Simulation summary

rev-vdW-DF2 predicts that Ta2Te3 (C2/m) has a magnetic moment of 0.00 μB/atom.
r2SCAN meta-GGA predicts that LiRh$_2$Ge (Fm-3m) has a magnetic moment of 0.00 μB/atom.
HSE06 hybrid DFT predicts that CuCdGaTe3 (Cm) has a magnetic moment of 0.00 μB/atom.
r2SCAN meta-GGA gives RaNb2O6 (P21/c) a magnetic moment of 0.00 μB/atom.
DFT (PBEsol) gives LaPdIn$_5$ (P4/mmm) a magnetic moment of 0.00 μB/atom.
r2SCAN meta-GGA predicts that SrNi$_3$ (P6$_3$/mmc) (remark: the magnetic order is undecided) has a magnetic moment of 0.00 μB/atom.
DFT-LDA predicts that La$_5$Si$_3$ (P6$_3$/mcm) has a magnetic moment of 0.00 μB/atom.
r2SCAN meta-GGA predicts that DyCuGe (P6$_3$mc) (remark: 4f moments left out) has a magnetic moment of 0.00 μB/atom.
r2SCAN meta-GGA gives CaIr6Si4 (P-6m2) a magnetic moment of 0.00 μB/atom.
HSE06 hybrid DFT predicts that chalcopyrite cadmium silicon arsenide has a magnetic moment of 0.00 μB/atom.
r2SCAN meta-GGA predicts that Lu$_3$Ag$_4$Sn$_4$ (Immm) has a magnetic moment of 0.00 μB/atom.
r²SCAN+rVV10 gives Pd2TlTe (Pmma) a magnetic moment of 0.00 μB/atom.
r2SCAN meta-GGA predicts that CrRuP (Pnma) has a magnetic moment of 0.00 μB/atom.
r2SCAN meta-GGA gives Nb$_3$Se$_3$S (P6$_3$/m) a magnetic moment of 0.00 μB/atom.
r2SCAN meta-GGA predicts that Ba$_8$Sr$_7$TcO$_2$(O$_2$)$_{15}$ (P1) (remark: the magnetic order is undecided) has a magnetic moment of 0.06 μB/atom.
r2SCAN meta-GGA gives MnFeSi$_2$ (Immm) a magnetic moment of 1.12 μB/atom.
r²SCAN+rVV10 predicts that CsTbCdTe$_3$ (Cmcm) (remark: 4f moments left out) has a magnetic moment of 0.00 μB/atom.
r2SCAN meta-GGA gives Mg$_3$Ga$_2$Ge$_3$ (Pnma) a magnetic moment of 0.00 μB/atom.
DFT (PBEsol) predicts that MgAuZn$_2$ (I4/mmm) has a magnetic moment of 0.00 μB/atom.
HSE06 hybrid DFT gives Cd$_5$OS$_4$ (I-4m2) a magnetic moment of 0.00 μB/atom.
r2SCAN meta-GGA predicts that TiW$_3$B$_4$ (Amm2) has a magnetic moment of 0.00 μB/atom.
DFT (PBEsol) gives Sc$_8$SbSi$_7$O$_{28}$ (Cm) (remark: the magnetic order is undecided) a magnetic moment of 0.02 μB/atom.
r2SCAN meta-GGA predicts that KCu9Si4 (I4/mcm) has a magnetic moment of 0.00 μB/atom.
r2SCAN meta-GGA predicts that Pd$_4$AgAu$_3$ (I4/mmm) has a magnetic moment of 0.00 μB/atom.
r2SCAN meta-GGA predicts that orthorhombic CrVO4 (Cmcm) has a magnetic moment of 0.00 μB/atom.
r²SCAN+rVV10 gives AgBiF$_4$ (P4/mmm) a magnetic moment of 0.00 μB/atom.
r²SCAN+rVV10 predicts that Ti$_6$AlSn (P-6m2) has a magnetic moment of 0.00 μB/atom.
r²SCAN+rVV10 predicts that Sc$_4$SbTe$_4$ (C2/m) has a magnetic moment of 0.00 μB/atom.
r²SCANh gives Pb$_{16}$Ti$_{15}$GeO$_{48}$ (I4/mmm) a magnetic moment of 0.00 μB/atom.
r²SCAN+rVV10 gives Ag$_{24}$IrP$_7$Te$_{32}$ (P1) a magnetic moment of 0.00 μB/atom.
r2SCAN meta-GGA gives YFe$_2$Al (Pmma) (remark: the magnetic order is undecided) a magnetic moment of 1.05 μB/atom.
r2SCAN meta-GGA predicts that Ag$_2$HgSiSe$_4$ (I-4) has a magnetic moment of 0.00 μB/atom.